With DFT-r2SCAN, we obtain for Li at an interstitial site (Li_i) in tetragonal Be3O4Zn (No. 121) (remark: with one Be atom pushed out of its site) a ΔV_rel(Li_i) of 15.9 Å³.

With r2SCAN+rVV10, we obtain for interstitial Li in CdZn4Te4S (Imm2) a ΔV_rel(Li_i) of 18.6 Å³ and a net spin moment change of the simulation cell after inserting one lithium atom of 0.00 μ_B.

Calculations on Li at an interstitial site (Li_i) in monoclinic CdGe2Na2Se6 (No. 9) with r2SCAN+rVV10 yield a ΔV_rel(Li_i) of 7.6 Å³ and a net spin moment change of the simulation cell after inserting one lithium atom of 0.00 μ_B.

With DFT-r2SCAN, we obtain for Li at an interstitial site (Li_i) in β-NaFeO2-type magnesium silicon nitride a ΔV_rel(Li_i) of 9.2 Å³.

With DFT-r2SCAN, we obtain for Li at an interstitial site (Li_i) in monoclinic C3GaNSi3 (No. 6) a ΔV_rel(Li_i) of 5.2 Å³ and a net spin moment change of the simulation cell after inserting one lithium atom of 0.00 μ_B.

With DFT-r2SCAN, we obtain for Li at an interstitial site (Li_i) in monoclinic yttrium carbodiimide (Y2(CN2)3) (No. 12) a ΔV_rel(Li_i) of 2.6 Å³ and a net spin moment change of the simulation cell after inserting one lithium atom of 0.00 μ_B.

With DFT-PBEsol, we obtain for Li at an interstitial site (Li_i) in triclinic Fe4Ge8HoO28Y3 (No. 1) (remark: 4f moments left out) a ΔV_rel(Li_i) of 7.8 Å³ and a net spin moment change of the simulation cell after inserting one lithium atom of 0.00 μ_B.

Calculations on Li at an interstitial site (Li_i) in orthorhombic calcium orthostannate (Ca2SnO4) (No. 55) with DFT-r2SCAN yield a ΔV_rel(Li_i) of 11.2 Å³ and a net spin moment change of the simulation cell after inserting one lithium atom of 0.00 μ_B.